| Compound | Symmetry | System | Theory | Remark | Result |
|---|---|---|---|---|---|
| LiRhTiO4 | Imma | - | r2SCAN meta-GGA | has imaginary modes; without LO-TO splitting | highest phonon wavenumber at q = 0 (without LO–TO splitting) 613 1/cm |
| Sc3RuPt2Ga3 | P-62m | - | r2SCAN meta-GGA | - | Drude plasma frequency in the a direction 3.5 eV; ħω_p,c 2.5 eV |
| Rb2Se2 | P-62m | conduction electrons | r2SCAN with spin–orbit coupling | The undoped crystal's own electrons and holes change the coefficient by 10 μV/K or more up to 10¹⁸ per cm³ at 900 K, and the second set's often at heavier doping and lower temperature too. Those values hang on the gap, and on giving electrons and holes the same relaxation time. r2SCAN usually makes a gap too narrow. HSE06 gives these bands a gap of 1.74 eV | Seebeck coefficient α for a doping density of 1e+18/cm³ at 600 K -604 μV K⁻¹; Seebeck coefficient α for a doping density of 1e+19/cm³ at 600 K -407 μV K⁻¹; Seebeck coefficient α for a doping density of 1e+20/cm³ at 600 K -226 μV K⁻¹; Seebeck coefficient α for a doping density of 1e+21/cm³ at 600 K -98 μV K⁻¹ |
| CoIn2GeO6 | R3 | - | r2SCAN+U | - | root mean square atomic displacement (Co, ∥ c, 298 K) 0.080 angstrom; √⟨u_⊥c²⟩ of Co at 298 K 0.066 angstrom; root mean square atomic displacement (In, ∥ c, 298 K) 0.071 angstrom; √⟨u_⊥c²⟩ of In at 298 K 0.061 angstrom; root mean square atomic displacement (Ge, ∥ c, 298 K) 0.063 angstrom; √⟨u_⊥c²⟩ of Ge at 298 K 0.057 angstrom |